Calculated properties

PET-OMat-S (machine-learned potential) gives a Ga-on-Si substitution (Ga(Si)) in Ti2SiGe (space group Pmmm) (1-in-8 replacement) an energy of substitution of 0.2 eV.

PBE gives a Si-on-Al substitution (Si(Al)) in AlGaMgO4 (space group R3m) (1-in-4 replacement) an energy of substitution of 3.1 eV.

TPSS gives Mn substituting for Ta in TaSiAs (space group P4/nmm) (1 in 8) (remark: doubtful: it includes the strain energy of another functional's geometry) an energy of substitution of 1.5 eV.

MACE-MPA-0 (machine-learned potential) gives an O-on-N substitution (O(N)) (site 1 of 4) in Mg2GeSiN4 (space group Pc) (1-in-16 replacement) an energy of substitution of -2.3 eV.